According to HISS, IrPt8 (I4/mmm, No. 139) has a theoretical band gap of 0.0 eV.

According to r²SCAN, Al3As3Ga2Sb2 (Imm2, No. 44) has a theoretical band gap of 1.1 eV.

According to SOGGA, Hf2Si2TaZr (Fmm2, No. 42) has a theoretical band gap of 0.0 eV.

At the rev-vdW-DF2 level, SSe7Sn8 (P1, No. 1) shows a theoretical band gap of 0.5 eV.